First-principles data

rhombohedral In2 O6 Sn1 Zn1 (R3) (-1.2% uniaxial strain along [0001]) was studied in r2SCAN, where its unit-cell parameter a equals 5.414 angstrom, its unit-cell edge length c equals 14.15 angstrom, its theoretical density equals 7.068 g/cm^3, its mean nearest-neighbour (NN) spacing equals 2.051 angstrom, its shortest Zn–neighbor distance in the first coordination shell equals 2.031 angstrom and its maximum distance from Zn to its first-shell neighbors equals 2.031 angstrom.
cubic Ge1 Mn3 (Fm-3m) was studied in r2SCAN, where its unit-cell parameter a equals 6.072 angstrom, its theoretical density equals 7.044 g/cm^3 and its mean nearest-neighbour (NN) spacing equals 2.629 angstrom.
Within r2SCAN, ScGaN2 (R-3m) is found to have a unit-cell parameter a of 3.118 angstrom, a unit-cell edge length c of 14.87 angstrom, a theoretical density of 5.676 g/cm^3, a mean nearest-neighbour (NN) spacing of 2.171 angstrom, a shortest Ga–neighbor distance in the first coordination shell of 2.155 angstrom and a maximum distance from Ga to its first-shell neighbors of 2.155 angstrom.
Ca2Au2PSb (P3m1) (at 4 GPa) was studied in r2SCAN, where its unit-cell parameter a equals 4.430 angstrom, its unit-cell edge length c equals 7.688 angstrom, its theoretical density equals 7.966 g/cm^3, its mean nearest-neighbour (NN) spacing equals 2.747 angstrom, its shortest P–neighbor distance in the first coordination shell equals 2.567 angstrom and its maximum distance from P to its first-shell neighbors equals 2.567 angstrom.
Within rev-vdW-DF2, trigonal As1 Cl1 Se1 (P3m1) is found to have a unit-cell parameter a of 3.727 angstrom, a unit-cell edge length c of 5.993 angstrom, a theoretical density of 4.362 g/cm^3 and a mean nearest-neighbour (NN) spacing of 2.650 angstrom.
Within r2SCAN, cubic Co4 Ir1 Nb1 (F-43m) is found to have a unit-cell parameter a of 6.674 angstrom, a theoretical density of 11.64 g/cm^3 and a mean nearest-neighbour (NN) spacing of 2.491 angstrom.
Within r2SCAN, monoclinic Cd1 Li2 Te4 Th1 (P2/m) is found to have a unit-cell parameter a of 7.527 angstrom, a b lattice parameter of 4.407 angstrom, a unit-cell edge length c of 7.536 angstrom, a theoretical density of 6.133 g/cm^3, a mean nearest-neighbour (NN) spacing of 3.008 angstrom and a ∠(a, c) of the conventional cell of 109.8 degrees.
tetragonal Cu2 Sc3 Zr1 (P4/mmm) (-1.2% biaxial strain in the (001) plane) was studied in r2SCAN, where its unit-cell parameter a equals 3.187 angstrom, its unit-cell edge length c equals 11.20 angstrom, its theoretical density equals 5.155 g/cm^3, its mean nearest-neighbour (NN) spacing equals 2.855 angstrom, its shortest Cu–neighbor distance in the first coordination shell equals 2.785 angstrom and its maximum distance from Cu to its first-shell neighbors equals 2.794 angstrom.